r²SCAN run on Cu5As (Cmme) finished: unscreened plasma energy of free electrons = 4.92 eV, least unscreened plasma energy over polarisations = 4.72 eV, lowest plasmon = 16.89 eV, plasmonic quality −ε1/ε2 at 633 nm = 0.71, sunlight absorbed by an opaque piece = 29 %, daylight through a 10 nm film = 23 %
r²SCAN run on Ca2Pd3Ga4 (Cmce) finished: unscreened plasma energy of free electrons = 4.22 eV, least unscreened plasma energy over polarisations = 3.87 eV, lowest plasmon = 12.88 eV, plasmonic quality −ε1/ε2 at 633 nm = 0.94, sunlight absorbed by an opaque piece = 30 %, daylight through a 10 nm film = 36 %
r²SCAN run on niobium vanadium silicide (NbVSi) (#62) finished: unscreened plasma energy of free electrons = 3.15 eV, least unscreened plasma energy over polarisations = 2.71 eV, lowest plasmon = 20.16 eV, sunlight absorbed by an opaque piece = 43 %, daylight through a 10 nm film = 22 %, width of hyperbolic range = 0.00 eV
r²SCAN run on intermetallic Ta7W (#166) finished: unscreened plasma energy of free electrons = 7.65 eV, lowest plasmon = 22.54 eV, plasmonic quality −ε1/ε2 at 633 nm = 0.16, sunlight absorbed by an opaque piece = 34 %, daylight through a 10 nm film = 36 %, width of hyperbolic range = 0.00 eV
r²SCAN run on intermetallic Nb2IrGa3 (#194) finished: unscreened plasma energy of free electrons = 2.92 eV, least unscreened plasma energy over polarisations = 2.72 eV, lowest plasmon = 19.89 eV, sunlight absorbed by an opaque piece = 44 %, daylight through a 10 nm film = 22 %, width of hyperbolic range = 0.00 eV
r²SCAN+rVV10 run on potassium mercury bromide (K2Hg2Br5) (#12) finished: unscreened plasma energy of free electrons = 2.01 eV, least unscreened plasma energy over polarisations = 0.07 eV, lowest plasmon = 1.65 eV, interband onset = 2.45 eV, width of clear window above plasmon = 0.80 eV, sunlight absorbed by an opaque piece = 65 %
r²SCAN run on intermetallic Ag5Al3 (#1) finished: unscreened plasma energy of free electrons = 6.61 eV, least unscreened plasma energy over polarisations = 6.23 eV, lowest plasmon = 9.68 eV, plasmonic quality −ε1/ε2 at 633 nm = 0.77, sunlight absorbed by an opaque piece = 25 %, daylight through a 10 nm film = 20 %
r²SCAN run on Ba2RhAu3Sn4 (P-4m2) finished: unscreened plasma energy of free electrons = 4.40 eV, least unscreened plasma energy over polarisations = 2.70 eV, lowest plasmon = 11.27 eV, plasmonic quality −ε1/ε2 at 633 nm = 0.39, sunlight absorbed by an opaque piece = 40 %, daylight through a 10 nm film = 37 %